First-principles data

* monoclinic FeMn$_3$P$_2$ (space group Pm, monoclinic), Cu dopant on a Fe site ($\mathrm{Cu_{Fe}}$), 1 in every 4 substituted: DFT-PBEsol (remark: doubtful: it relaxed to a cell whose proportions differ from the given one's by over 8%) N(E) within ~0.4 eV of E$_F$ 0.864 states/eV per atom, total spin moment per cell 0.094 μB, maximum site-projected spin moment 2.547 μB
* monoclinic Ge$_2$MgSb$_7$Te$_{14}$ (space group Cm, monoclinic), far configuration: MS0 (remark: doubtful: the cells may differ in a second way, such as a distortion that only some of them made, so their differences needn't come from the stated change) calculated widest gap in the density of states around E$_F$ 0.373 eV
* Pt$_3$V, (001) surface slab, film thickness ca. 9 Å, {0001} surface in the underlying hexagonal setting, Pd substitution at the outermost Pt positions: DFT-HSE06 net magnetic moment μ 0.43 Bohr magnetons per atom
* tetragonal Y$_3$CaSi$_8$ (space group P-4m2, tetragonal), neutral Si vacancy ($\mathrm{V_{Si}}$) (site 2 of 4), 48 atoms/cell: r²SCAN+SOC N(E) within ~0.4 eV of E$_F$ 0.321 states/eV per atom
* trigonal W$_3$NbS$_5$Se$_3$ (space group P3m1, trigonal), neutral Nb-on-W antisite defect ($\mathrm{Nb_{W}}$) (site 3 of 3), 36-atom supercell, referenced to the pure elements: PET-OMat-S (machine-learned potential) (remark: doubtful: it includes the strain energy of another functional's geometry) formation enthalpy -0.87 eV
* monoclinic Sr$_6$S$_5$Se (space group C2/m, monoclinic), Ba dopant on a Sr site ($\mathrm{Ba_{Sr}}$) (site 1 of 2), 1 in every 24 substituted: DFT-PBEsol calculated widest gap in the density of states around E$_F$ 2.216 eV, calculated ε(lowest unoccupied) − ε(highest occupied) 2.216 eV
* hexagonal AlMoTi$_2$C$_2$ (space group P6$_3$mc, hexagonal), neutral Al-on-Ti antisite defect ($\mathrm{Al_{Ti}}$) (3-fold site), 48-atom supercell, referenced to the pure elements: PET-MAD-S 1.6 (machine-learned potential) formation enthalpy 1.49 eV
* tetragonal CuMgP (space group P4/nmm, tetragonal), Si dopant on a P site ($\mathrm{Si_{P}}$), dopant: Si, 25%: DFT-HSE06 calculated ε(lowest unoccupied) − ε(highest occupied) 0.000 eV
* half-Heusler TaCoSn (space group F-43m), Al substituting for Sn, 1 in 8: DFT-r2SCAN lattice constant a 5.901 angstrom, mean distance between the dopant and its 4 nearest neighbours 2.511 angstrom, per-atom volume change ΔV/V$_0$ -1.044 %
* cinnabar-type CdTe (space group P3121), Ni substituting for Cd, 1 in 12: optB88-vdW (remark: doubtful: the moment doesn't fit the electron count, so bands are partly filled on this k-mesh) total spin moment per cell 1.889 μB, maximum site-projected spin moment 1.104 μB
* K2CdSnS4 (space group I-4): DFT-PBEsol (remark: without LO-TO splitting) maximum zone-center phonon frequency (no LO-TO splitting) 347 1/cm
* tetragonal W$_3$NbSi$_8$ (space group P4/mmm, tetragonal), As dopant on a Si site ($\mathrm{As_{Si}}$) (site 4 of 4), 1 in every 32 substituted: r²SCAN+SOC N(E) within ~0.4 eV of E$_F$ 0.182 states/eV per atom